Q: What does MACE-MPA-0 (machine-learned potential) give for Ti2Ni3 (C2/m)?
A: The bulk modulus is 141 GPa.

Task: estimate the PBEsol result for ordered Cs0.5Rb0.5Cl (P4/mmm).
Answer: bulk modulus 19 GPa

Q: What does PET-OMat-S (machine-learned potential) give for WMnIrRh (I-4m2) (remark: not the ground state)?
A: The bulk modulus is 187 GPa.

Q: What does PBEsol give for Ti2MoAl5 (Pmmm)?
A: The bulk modulus is 130 GPa.

Task: estimate the SevenNet-l3i5 (machine-learned potential) result for CsKPdI2Cl2 (P2/m).
Answer: bulk modulus 10 GPa

Task: estimate the PBEsol result for ordered Ga0.5Al0.5P (Pmm2).
Answer: bulk modulus 86 GPa

Q: What does SevenNet-0 (machine-learned potential) give for CoNi2Fe3 (C2/m)?
A: The bulk modulus is 137 GPa.

Task: estimate the r2SCAN result for V4Pd (Fmmm).
Answer: bulk modulus 199 GPa